Simulation summary

[DFT-r2SCAN] IrRu5 in Cmmm: density of states within about 0.2 eV of the Fermi level = 0.965 states/eV per atom
[TM] ScNbCo4 in F-43m: density of states within about 0.2 eV of the Fermi level = 1.292 states/eV per atom
[DFT-PBEsol] Fe5Co4Ni in P4/m: density of states within about 0.2 eV of the Fermi level = 0.981 states/eV per atom, spin polarisation near the Fermi level = -69.67 %, largest spin moment on one atom = 2.688 μB
[AM05] Fe7Co in R-3m: density of states within about 0.2 eV of the Fermi level = 0.849 states/eV per atom, spin polarisation near the Fermi level = 32.78 %, largest spin moment on one atom = 2.418 μB
[r²SCAN-L] LaCuGe in P63/mmc, in the YbCuGe lattice: density of states within about 0.2 eV of the Fermi level = 0.407 states/eV per atom
[OFR2] Ti5MoCo4 in P4/mmm, biaxially strained by +1.5% in the (001) plane: density of states within about 0.2 eV of the Fermi level = 1.015 states/eV per atom
[MS2] Ge2Ga2Se5 in P-3m1: density of states within about 0.2 eV of the Fermi level = 0.155 states/eV per atom
[DFT-PBEsol] La2CuAu3Sn4 in P-4m2, biaxially strained by +1.6% in the (110) plane: density of states within about 0.2 eV of the Fermi level = 0.411 states/eV per atom, energy relative to the unstrained cell = 4.679 meV/atom, mean in-plane stress, positive in tension = 2.072 GPa
[v2-sregTM] MoWCo4Ni2 in Cmmm, biaxially strained by +1.2% in the (010) plane: density of states within about 0.2 eV of the Fermi level = 1.142 states/eV per atom
[DFT-PBEsol] Re3Co in P63/mmc, in the Mn3Co lattice: density of states within about 0.2 eV of the Fermi level = 0.679 states/eV per atom
[DFT-HSE06] barium monogermanide in P-1: density of states within about 0.2 eV of the Fermi level = 0.414 states/eV per atom
[DFT-r2SCAN] In3GaTe4 in Pmmm: density of states within about 0.2 eV of the Fermi level = 0.423 states/eV per atom
[DFT-PBEsol] Y2FeO4 in I4/mmm: density of states within about 0.2 eV of the Fermi level = 0.281 states/eV per atom, spin polarisation near the Fermi level = -64.53 %, largest spin moment on one atom = 2.257 μB
[DFT-PBEsol] MnB in Cmcm, -1.6% biaxial strain in the (010) plane: density of states within about 0.2 eV of the Fermi level = 0.683 states/eV per atom, mean Fermi velocity = 2.564 10⁵ m/s, spin polarisation near the Fermi level = 22.73 %, largest spin moment on one atom = 1.511 μB, energy relative to the unstrained cell = 7.343 meV/atom, mean in-plane stress, positive in tension = -8.954 GPa
[DFT-r2SCAN] TaSi3C4 in Amm2, at a pressure of 3 GPa: density of states within about 0.2 eV of the Fermi level = 0.234 states/eV per atom
[DFT-PBEsol] Hg2Li2SrP2 in R-3m: density of states within about 0.2 eV of the Fermi level = 0.511 states/eV per atom
[AM05] K2MgCoH6 in P-3m1, at a pressure of 7.5 GPa: density of states within about 0.2 eV of the Fermi level = 0.283 states/eV per atom
[PBEsol+SOC] CsDyO2 in R-3m, in the RbDyO2 lattice (remark: doubtful: the run may have ended in a false, metastable or unconverged electronic or spin state): density of states within about 0.2 eV of the Fermi level = 1.212 states/eV per atom, largest orbital moment on one atom, in size = 2.761 μB
[HSEsol] Pd2NiGe4 in R-3m, in the Pd2NiSn4 lattice: density of states within about 0.2 eV of the Fermi level = 0.427 states/eV per atom
[WC] Pd5AuCd2 in I4/mmm: density of states within about 0.2 eV of the Fermi level = 0.676 states/eV per atom
[DFT-r2SCAN] Ti4Pd3Pt in Fmm2: density of states within about 0.2 eV of the Fermi level = 1.013 states/eV per atom
[DFT-r2SCAN] Ba2IrAu in R3m, (0001) biaxial strain, ε_∥ = +2.4%, ε_⊥ = 0 (remark: doubtful: the average over energy may be far from the value at the Fermi level itself, and can even change the other way): density of states within about 0.2 eV of the Fermi level = 0.671 states/eV per atom
[rSCAN] CdPbP2 in P-4m2: density of states within about 0.2 eV of the Fermi level = 0.071 states/eV per atom
[vdW-DF-C09] Y3Ni in Cmcm: density of states within about 0.2 eV of the Fermi level = 1.473 states/eV per atom